Calculated properties

Within EAM (force field), L10 PdPt (ε_biax = -1% in the (001) plane) is found to have a volume of 14.7 Å³/atom.